Simulation summary

| compound | symmetry | functional | imaginary part of the interband dielectric function at 0.5 eV | imaginary part of the interband dielectric function at 0.75 eV | imaginary part of the interband dielectric function at 1 eV | imaginary part of the interband dielectric function at 1.25 eV | imaginary part of the interband dielectric function at 1.5 eV | imaginary part of the interband dielectric function at 2 eV |
|---|---|---|---|---|---|---|---|---|
| In2Sn2Bi | I4/mmm | r2SCAN+rVV10 | 152 | 86 | 79 | 49 | 39 | 34 |